Computed values

r2SCAN gives Ba2HfTaO6 (space group Fm-3m, #225) a root-mean-square Fermi velocity of 5.69 10⁵ m/s, a plasma frequency along a of 3.59 eV, a plasma frequency along b of 3.59 eV and a plasma frequency along c of 3.59 eV.
rev-vdW-DF2 predicts that NaSbN2 (space group R3m, #160) has a volume of 13 Å³ per atom.
strained cells' levels (r2SCAN, without spin-orbit coupling) predicts that CuCdAuSiTe4 (space group Pc) has an electrons' deformation potential of 6.5 eV.
linear response in r2SCAN predicts that C49 TiSi2 (spin-orbit: if heavy) has an electron-phonon coupling λ of 0.21.
r2SCAN+rVV10, with HSE06's ε∞ predicts that α-MnS has a highest vibration at Γ, with the longitudinal shift of 322 cm⁻¹.
r2SCAN gives a ScWB4(211) slab (space group P2/m, #10) a surface energy of 2.4 J/m².
r2SCAN predicts that the (001) surface of CoOs2As4P2 (space group P-1) (no spin) has a work function of 5.0 eV.
r2SCAN predicts that FeAlN2 (space group P-4m2, #115) (remark: without scattering by spins) has a lattice thermal conductivity along a at 300 K by the Boltzmann equation in r2SCAN of 102.80 W/(m K), a lattice thermal conductivity along b at 300 K by the Boltzmann equation in r2SCAN of 102.80 W/(m K), a lattice thermal conductivity along c at 300 K by the Boltzmann equation in r2SCAN of 83.67 W/(m K), a mean lattice thermal conductivity with one isotope of each element at 300 K by the Boltzmann equation in r2SCAN of 98.15 W/(m K) and a lattice thermal conductivity in its best direction at 300 K by the Boltzmann equation in r2SCAN of 102.80 W/(m K).